DFT results

Task: estimate the r²SCAN+rVV10 result for wurtzite AlN alloyed with Ca and Si at 16.7% and 16.7% of the cation sites, respectively ((0001)-oriented film at -2% biaxial strain, single Al32Ca8Si8N48 special quasirandom structure, monodomain).
Answer: clamped-ion elastic constant C33 460 GPa

Task: estimate the LAK on r²SCAN geometries result for an In atom (bonded to 4 O and 1 H; to 6 O without the defect; 2.36 Å from the defect) at an O vacancy holding one H (charge +1; as H on metal; the missing O was bonded to 2 In, 1 Ga and 1 Zn; nearest metals Ga at 1.8 Å, Zn at 2.2 Å, In at 2.6 Å, In at 2.8 Å and Ga at 3.3 Å) in amorphous InGaZnO4 (cooled at 270 K/ps) (remark: such values missed their lab check, which had only other elements; a learned potential made the glass).
Answer: C_Q (e²qQ/h) of ¹¹⁵In -249 MHz

Q: What does r²SCAN give for a substitutional Ga impurity at the Al site next to a substitutional C impurity at the O site in alpha-Al2O3 in R-3c (charge +2, C1 symmetry, atom: the defect's C, with 2 O, 1 Ga and 2 Al as neighbours)?
A: The highest local vibrational mode (LVM) frequency with only this atom allowed to move is 863 cm^-1, the Einstein wavenumber along the intermediate principal axis (all other atoms fixed) is 727 cm^-1 and the lowest vibrational wavenumber from the single-atom partial Hessian (all other atoms frozen) is 621 cm^-1.

Q: What does ωB97M-V//ωB97X-D3(BJ) give for the gas-phase protolysis CuCl + (CH3)2NNH2 → Cu(CH3N(CH3)NH) + HCl (remark: this method missed its lab check on transition metals' reaction enthalpies)?
A: The molar reaction enthalpy ΔrH at T = 298 K is 123.3 kJ mol⁻¹, the molar Gibbs energy change on reaction at 100 °C and a pressure of 1 bar is 127.5 kJ mol⁻¹, the molar Gibbs energy change on reaction at 200 °C and a pressure of 1 bar is 128.6 kJ mol⁻¹, the molar Gibbs energy change on reaction at 300 °C and a pressure of 1 bar is 129.5 kJ mol⁻¹ and the molar Gibbs energy change on reaction at 400 °C and a pressure of 1 bar is 130.4 kJ mol⁻¹.